Computed values

Cs2SF6 (P4mm)
functional: r2SCAN meta-GGA
average volume per atom: 20.3 Å³ per atom

Co2 O4 V1 (I41/amd)
functional: r2SCAN+U
average volume per atom: 10.5 Å³ per atom

C1 N2 O1 Si3 (Pmc21)
functional: r2SCAN meta-GGA
average volume per atom: 10.8 Å³ per atom

Li2RuH8 (I-42m)
functional: r2SCAN+rVV10
average volume per atom: 7.9 Å³ per atom

Ga3 Ni4 Ru2 Ta3 (I4/mmm)
functional: r2SCAN meta-GGA
average volume per atom: 13.6 Å³ per atom

C1 Co1 O5 Sr2 (Ima2)
functional: r2SCAN meta-GGA
average volume per atom: 12.8 Å³ per atom

F6 Os1 Rb1 (R-3)
functional: r2SCAN meta-GGA
average volume per atom: 15.9 Å³ per atom

Np2SnO2 (I4/mmm)
functional: DFT (PBE)
average volume per atom: 19.4 Å³ per atom

Be4 Ni2 Zr3 (C2/m)
functional: r2SCAN meta-GGA
average volume per atom: 13.7 Å³ per atom

Ba1 Nb1 O6 Os1 (P312)
functional: r2SCAN+rVV10
average volume per atom: 15.3 Å³ per atom

Ca1 Ge1 Si1 (P3m1)
functional: r2SCAN meta-GGA
average volume per atom: 22.2 Å³ per atom

H2 Mn1 Rh1 (P4/mmm)
functional: r2SCAN meta-GGA
average volume per atom: 8.8 Å³ per atom